DFT results

Task: estimate the RPBE//r²SCAN+rVV10 result for the etch step (*Si)SiH2Cl + HF(g) + H2O(g) → *SiH + H2O(g) + SiH2ClF(g) (HF breaking the last Si-Si back bond, with H2O as the proton's relay) on H-terminated Si(111) (one H per surface Si atom) (1.15 nm² supercell) (remark: not checked against measurements).
Answer: energy change on co-adsorbing the two unreacted molecules (negative means bound) -0.32 eV, relative energy of the separated products (separated reactants = 0) -1.26 eV, relative energy of the adsorbed product state (separated reactants = 0) -1.08 eV and energy change on desorption of both gaseous product molecules -0.19 eV